Calculated properties

Hf3Zr3CN3 (space group P1) / r2SCAN / lattice constant a 3.279 Å / lattice constant b 5.586 Å / lattice constant c 8.112 Å
Pd3Se8 (space group R-3, rhombohedral) / r2SCAN / lattice constant a 8.877 Å / lattice constant c 10.41 Å
Sr5Au2Ag (space group Fmmm, orthorhombic), Ni incorporated on the Au sublattice, 1 out of 8 / r2SCAN / lattice constant a 11.85 Å / lattice constant b 11.73 Å / lattice constant c 15.70 Å / mean distance from the doped site to its 9 nearest neighbours 3.201 Å / change in volume per atom -0.840 %
ordered AgInS1.5Te0.5 (space group C2, monoclinic) / HSE06 / lattice constant a 13.08 Å / lattice constant b 6.010 Å / lattice constant c 6.138 Å
CaCo2Si2N (space group I4/mmm) / r2SCAN / lattice constant a 3.712 Å / lattice constant c 11.75 Å
Cr3GaN (space group R-3m), Si substituting for Ga, 1 in 7 / r2SCAN / lattice constant a 5.355 Å / lattice constant c 6.565 Å / mean distance from the doped site to its 12 nearest neighbours 2.641 Å / change in volume per atom -0.430 %
Rh2NiInB (space group P2/m) / r2SCAN / lattice constant a 3.887 Å / lattice constant b 4.108 Å / lattice constant c 4.109 Å
Li2MnBr4 (space group Cmmm, orthorhombic), Zn incorporated on the Li sublattice, 1 out of 8 / r2SCAN / lattice constant a 7.871 Å / lattice constant b 11.11 Å / lattice constant c 3.891 Å / mean distance from the doped site to its 6 nearest neighbours 2.850 Å / change in volume per atom 2.078 %
BaCuAs (space group P213, cubic) / HSE06 / lattice constant a 6.751 Å / density 5.955 g/cm³ / mean distance to the nearest neighbour 2.719 Å / shortest distance between two atoms 2.455 Å
Sr2Ir3AgSn4 (space group P-4m2, tetragonal) / r2SCAN / lattice constant a 4.598 Å / lattice constant c 10.86 Å
ordered Cd0.2Hg0.8Se0.6Te0.4 (space group C2, monoclinic), Bi incorporated on the Se sublattice (site 1 of 3), 1 out of 9 / r2SCAN / lattice constant a 6.385 Å / lattice constant b 31.72 Å / lattice constant c 4.510 Å / mean distance from the doped site to its 4 nearest neighbours 2.815 Å / change in volume per atom 1.669 %
L12 Pt3Sn (space group Pm-3m, cubic), Cu incorporated on the Sn sublattice, dopant: Cu, 12.5% / r2SCAN / lattice constant a 4.005 Å / mean distance from the doped site to its 12 nearest neighbours 2.789 Å / change in volume per atom -1.500 %
TiNbMo (space group P3m1, trigonal) / r2SCAN / lattice constant a 4.494 Å / lattice constant c 2.861 Å
Ba2CuO3 (space group Immm, orthorhombic), Al incorporated on the Cu sublattice, 1 out of 5 / r2SCAN / lattice constant a 3.754 Å / lattice constant b 4.268 Å / lattice constant c 12.94 Å / mean distance from the doped site to its 4 nearest neighbours 1.831 Å / change in volume per atom 1.533 %
LaGa3Al (space group I4mm) / r2SCAN / lattice constant a 4.518 Å / lattice constant c 10.14 Å
ScNbPd14 (space group P4/mmm, tetragonal), Cd incorporated on the Pd sublattice (site 2 of 5), 1 out of 28 / r2SCAN / lattice constant a 5.586 Å / lattice constant c 7.857 Å / mean distance from the doped site to its 12 nearest neighbours 2.815 Å / change in volume per atom 0.678 %
BaCrO4 (space group I41/amd) / r2SCAN / lattice constant a 7.884 Å / lattice constant c 6.859 Å
TiTa2AlC2 (space group P63/mmc, hexagonal) / r2SCAN / lattice constant a 3.083 Å / lattice constant c 18.83 Å
LaPd4Ag2 (space group I4/mmm, tetragonal) / r2SCAN / lattice constant a 6.848 Å / lattice constant c 5.444 Å
Cs2TeI4 (space group I4/mmm, tetragonal) / HSE06 / lattice constant a 8.687 Å / lattice constant c 10.31 Å / density 3.845 g/cm³ / mean distance to the nearest neighbour 3.268 Å / shortest distance between two atoms 2.971 Å
NbRhNi2 (space group Pmmn, orthorhombic) / r2SCAN / lattice constant a 4.246 Å / lattice constant b 5.261 Å / lattice constant c 4.617 Å
Mo7Ag (space group P4/mmm) / r2SCAN / lattice constant a 6.301 Å / lattice constant c 3.192 Å
MgPt2In (space group P4/mmm), Fe substituting for Pt, 1 in 16 / r2SCAN / lattice constant a 4.189 Å / lattice constant c 3.757 Å / mean distance from the doped site to its 12 nearest neighbours 2.850 Å / change in volume per atom -0.150 %
AgAl3As2Te2 (space group P-4m2, tetragonal), Cd incorporated on the Ag sublattice, 1 out of 4 / r2SCAN / lattice constant a 4.176 Å / lattice constant c 12.28 Å / mean distance from the doped site to its 4 nearest neighbours 2.817 Å / change in volume per atom 0.696 %
MnAl2Si (space group P63/mmc), Zn substituting for Al, 1 in 16 / r2SCAN / lattice constant a 3.963 Å / lattice constant c 7.970 Å / mean distance from the doped site to its 11 nearest neighbours 2.649 Å / change in volume per atom -0.028 %
Sr2Pt3AuGa4 (space group C222, orthorhombic) / r2SCAN / lattice constant a 6.318 Å / lattice constant b 6.446 Å / lattice constant c 9.930 Å
ordered Mg0.5Cd0.5Se0.5Te0.5 (space group I212121, orthorhombic), Al incorporated on the Mg sublattice, dopant: Al, 25% / r2SCAN / lattice constant a 6.351 Å / lattice constant b 6.349 Å / lattice constant c 12.22 Å / mean distance from the doped site to its 4 nearest neighbours 2.540 Å / change in volume per atom -0.216 %
Mg2BiPO6 (space group Cmcm, orthorhombic) / HSE06 / lattice constant a 7.802 Å / lattice constant b 11.98 Å / lattice constant c 5.274 Å / density 5.182 g/cm³ / mean distance to the nearest neighbour 1.784 Å / mean distance from Bi to its 4 nearest neighbours 2.198 Å
Sn3PtS5Se3 (space group Pm, monoclinic), Te incorporated on the S sublattice (site 1 of 5), 1 out of 10 / r²SCAN+D3(BJ) / lattice constant a 6.427 Å / lattice constant b 3.727 Å / lattice constant c 12.07 Å / mean distance from the doped site to its 3 nearest neighbours 2.856 Å / change in volume per atom 3.313 %
Mo3Al8 (space group C2/m), Sn substituting for Al (site 2 of 4), 1 in 24 / r2SCAN / lattice constant a 9.208 Å / lattice constant b 3.647 Å / lattice constant c 10.10 Å / mean distance from the doped site to its 12 nearest neighbours 2.838 Å / change in volume per atom 1.488 %
orthorhombic iron disilicide, Li incorporated on the Si sublattice (site 1 of 2), 1 out of 16 / r2SCAN / lattice constant a 9.833 Å / lattice constant b 7.749 Å / lattice constant c 7.790 Å / mean distance from the doped site to its 9 nearest neighbours 2.469 Å / change in volume per atom 1.199 %
ilmenite-type CuVO3 (space group R-3, rhombohedral), Rh incorporated on the Cu sublattice, 1 out of 8 / r2SCAN / lattice constant a 4.947 Å / lattice constant c 14.01 Å / mean distance from the doped site to its 6 nearest neighbours 2.061 Å / change in volume per atom 0.337 %